Q: What does r2SCAN with HSE06 band edges give for O vacancy in Ba(OH)Br (space group Pnma) (in the growth that favours it most) (remark: further charges may be stable)?
A: The defect formation energy at mid-gap is 1.47 eV.

Task: estimate the r2SCAN with HSE06 band edges result for zirconium-site silicon in ordered Hf0.5Zr0.5O2 (space group Cmmm) (in the growth that favours it most) (remark: further charges may be stable).
Answer: E_form at the VBM (q = +2) 1.36 eV, E_form at the VBM (q = +1) 1.44 eV and E_form at the VBM (q = 0) 2.43 eV

Q: What does DFT (r2SCAN) give for the (1 0 1) surface plane of lanthanum yttriate (space group Ibca) (top layer YO2, then O and, on the other side, top layer YO2, then La2O2)?
A: The average surface energy is 1.06 J m⁻², the occupied surface-state energy referenced to the valence band top is 0.15 eV, the energy of the lowest unoccupied surface state below the CBM is 0.62 eV and the mean tensile surface stress averaged over in-plane directions is 0.4 N/m.

Q: What does hybrid DFT (HSE06) give for an indium antisite on the niobium site in indium orthoniobate (space group P2/c)?
A: The trap level Et − Ev (4+/3+) is 0.23 eV, the trap depth Ec − Et (4+/3+) is 4.64 eV, the trap level Et − Ev (3+/2+) is 0.48 eV, the trap depth Ec − Et (3+/2+) is 4.39 eV, the trap level Et − Ev (2+/0) is 1.15 eV and the trap depth Ec − Et (2+/0) is 3.73 eV.